First-principles data

C₁₈H₁₆ (No. 14) by r²SCAN+rVV10 → shortest C–H bond length 1.08 Å, shortest C–C bond length 1.33 Å
C8H22N2O7 (P21) by r²SCAN+rVV10 → shortest H–O bond length 0.97 Å, shortest H–N bond length 1.01 Å, shortest C–H bond length 1.09 Å, shortest C–O bond length 1.24 Å
Ba₂CmReO₆ (No. 225) by r²SCAN → shortest Re–O bond length 1.96 Å, closest curium–oxygen separation 2.29 Å, shortest Ba–O bond length 3.01 Å
Ta₃CSe₃ (No. 148) by r²SCAN+rVV10 → shortest Ta–C bond length 2.22 Å, shortest Ta–Se bond length 2.51 Å
Tl₂Sr₃Br₈ (No. 12) by r²SCAN+rVV10 → shortest Sr–Br bond length 3.00 Å, shortest Tl–Br bond length 3.25 Å
FrCrN₂ (No. 227) by r²SCAN → shortest Cr–N bond length 1.79 Å, shortest Fr–N bond length 3.43 Å
Na2PdSnF8 (P-1) by r²SCAN → shortest Sn–F bond length 1.94 Å, shortest Pd–F bond length 1.95 Å, shortest Na–F bond length 2.25 Å
Ba₂NiRuO₆ (No. 194) by r²SCAN+U → shortest Ru–O bond length 1.89 Å, shortest Ni–O bond length 1.98 Å, shortest Ba–O bond length 2.79 Å
NaPb2YBr8 (P2/m) by r²SCAN+rVV10 → shortest Y–Br bond length 2.80 Å, shortest Pb–Br bond length 2.92 Å, shortest Na–Br bond length 2.94 Å
MnFe₂ (No. 12) by r²SCAN → shortest Fe–Fe bond length 2.46 Å, shortest Mn–Mn bond length 2.53 Å
Nb3Ru5 (Cmmm) by r²SCAN → shortest Nb–Ru bond length 2.58 Å, shortest Ru–Ru bond length 2.72 Å
Ag₃Sn (No. 139) by r²SCAN → shortest Ag–Ag bond length 2.98 Å, shortest Ag–Sn bond length 2.98 Å